DFT results

We ran rev-vdW-DF2 on an ordered monolayer of the phosphonic acid C18H39O3P (R-PO(OH)2 → RPO3* + H2, R = octadecyl) on Pt(111) (clean surface) (5 molecules per nm², 1 per cell) (remark: this kind of calculation missed its lab check) and found that its monolayer thickness (from the uncoated surface's top atom to the molecules', not counting H) is 22.4 Å.
We ran rev-vdW-DF2 on an ordered monolayer of the alkyne C6H10 (R-C≡CH → RCC* + ½ H2, R = butyl) on bare Ir(111) (3.93 molecules per nm², 1 per cell) (remark: this kind of calculation missed its lab check) and found that its monolayer thickness (from the uncoated surface's top atom to the molecules', not counting H) is 5.5 Å.
We ran rev-vdW-DF2 on an ordered monolayer of the phosphonic acid C12H11O3P (R-PO(OH)2 → RPO3H* + ½ H2, R = biphenyl-4-yl) on bare Au(111) (3.92 molecules per nm², 2 per cell) (remark: this kind of calculation missed its lab check; without the herringbone reconstruction) and found that its monolayer thickness (from the uncoated surface's top atom to the molecules', not counting H) is 10.6 Å.